Relaxed structures from a DFT study of Rh(acac)(cod) adsorbed on Rh(211)

They can include metastable forms and reference structures, such as a clean host or a free molecule. Learned potentials proposed many of the starting structures, and made any amorphous part.

A slab (C13H19O2Rh121), relaxed in rev-vdW-DF2 with the first 60 atoms held:
155
Lattice="13.4753 0 0 -2.6951 13.2031 0 0 0 27.5" pbc="T T F"
Rh 6.738 0 6
Rh -0.27 1.32 6
Rh 6.199 2.641 6
Rh -0.808 3.961 6
Rh 5.66 5.281 6
Rh -1.347 6.601 6
Rh 5.121 7.922 6
Rh -1.887 9.242 6
Rh 4.582 10.562 6
Rh -2.426 11.883 6
Rh 2.156 0.44 6.778
Rh 8.624 1.76 6.778
Rh 1.617 3.081 6.778
Rh 8.085 4.401 6.778
Rh 1.078 5.721 6.778
Rh 7.546 7.042 6.778
Rh 0.539 8.362 6.778
Rh 7.007 9.682 6.778
Rh 0 11.002 6.778
Rh 6.468 12.323 6.778
Rh 11.05 0.88 7.556
Rh 4.043 2.2 7.556
Rh 10.511 3.521 7.556
Rh 3.504 4.841 7.556
Rh 9.972 6.161 7.556
Rh 2.965 7.482 7.556
Rh 9.433 8.802 7.556
Rh 2.426 10.122 7.556
Rh 8.894 11.443 7.556
Rh 1.887 12.763 7.556
Rh 0 0 8.334
Rh 6.468 1.32 8.334
Rh -0.539 2.641 8.334
Rh 5.929 3.961 8.334
Rh -1.078 5.281 8.334
Rh 5.39 6.601 8.334
Rh -1.617 7.922 8.334
Rh 4.851 9.242 8.334
Rh -2.156 10.562 8.334
Rh 4.312 11.883 8.334
Rh 8.894 0.44 9.112
Rh 1.887 1.76 9.112
Rh 8.355 3.081 9.112
Rh 1.347 4.401 9.112
Rh 7.816 5.721 9.112
Rh 0.808 7.042 9.112
Rh 7.277 8.362 9.112
Rh 0.27 9.682 9.112
Rh 6.738 11.002 9.112
Rh -0.269 12.323 9.112
Rh 4.312 0.88 9.89
Rh 10.78 2.2 9.89
Rh 3.773 3.521 9.89
Rh 10.241 4.841 9.89
Rh 3.234 6.161 9.89
Rh 9.702 7.482 9.89
Rh 2.695 8.802 9.89
Rh 9.163 10.122 9.89
Rh 2.156 11.443 9.89
Rh 8.624 12.763 9.89
Rh 6.719 0.001 10.642
Rh 13.185 1.32 10.649
Rh 6.175 2.64 10.647
Rh 5.636 5.276 10.649
Rh 5.101 7.914 10.649
Rh 12.647 3.96 10.652
Rh 12.109 6.6 10.654
Rh 11.567 9.239 10.659
Rh 4.562 10.559 10.657
Rh 11.031 11.878 10.657
Rh 2.127 0.434 11.395
Rh 8.599 1.749 11.392
Rh 1.587 3.075 11.396
Rh 8.053 4.394 11.387
Rh 1.047 5.722 11.4
Rh 7.514 7.041 11.389
Rh 0.508 8.361 11.398
Rh 6.974 9.691 11.419
Rh -0.023 10.998 11.394
Rh 6.434 12.299 11.438
Rh 11.056 0.864 12.196
Rh 4.043 2.182 12.201
Rh 10.513 3.514 12.176
Rh 3.499 4.84 12.181
Rh 9.97 6.176 12.173
Rh 2.957 7.502 12.193
Rh 9.432 8.827 12.198
Rh 2.425 10.114 12.182
Rh 8.884 11.451 12.214
Rh 1.892 12.752 12.183
Rh 0.004 0.009 13.014
Rh 6.476 1.337 13.008
Rh -0.535 2.644 13.034
Rh 5.923 3.963 13.035
Rh 12.39 5.281 13.033
Rh 5.387 6.592 13.029
Rh -1.614 7.933 13.041
Rh 4.861 9.223 13.034
Rh -2.146 10.572 13.041
Rh 4.311 11.898 13.025
Rh 8.872 0.479 13.692
Rh 1.874 1.76 13.694
Rh 8.334 3.093 13.688
Rh 1.33 4.404 13.694
Rh 7.799 5.709 13.685
Rh 0.794 7.048 13.698
Rh 7.27 8.319 13.669
Rh 0.257 9.698 13.699
Rh -0.292 12.323 13.69
Rh 6.716 11.026 13.796
Rh 4.275 0.896 14.44
Rh 10.713 2.239 14.408
Rh 3.707 3.52 14.415
Rh 10.18 4.839 14.408
Rh 3.171 6.141 14.411
Rh 9.651 7.438 14.407
Rh 2.66 8.787 14.452
Rh 9.09 10.077 14.491
Rh 2.126 11.498 14.46
Rh 8.639 12.829 14.457
Rh 4.394 10.491 15.472
H 4.604 13.056 15.788
O 6.607 10.78 15.914
H 5.05 0.466 16.185
H 6.567 8.131 16.231
C 2.572 12.536 16.248
C 7.636 10.017 16.305
C 4.035 12.344 16.413
H 0.187 0.136 16.493
C 9.295 11.982 16.544
O 8.39 12.92 16.497
H 2.62 8.559 16.564
H 0.797 10.084 16.603
C 8.931 10.574 16.588
H -2.042 11.61 16.55
C 2.861 9.618 16.846
H 8.21 8.021 16.932
C 7.312 8.65 16.857
C 10.711 12.357 16.913
H 9.639 9.914 17.102
H 0.658 12.314 17.213
C 1.619 10.38 17.276
C 1.682 11.926 17.321
H 4.749 8.866 17.519
C 4.135 9.768 17.457
H 5.738 12.368 17.678
C 4.655 12.223 17.804
H 6.89 8.767 17.872
H 10.786 12.421 18.014
H 1.343 10.008 18.283
H 2.039 12.264 18.312
H 4.293 13.049 18.446
C 4.407 10.855 18.479
H 5.286 10.579 19.079
H 3.559 10.91 19.184
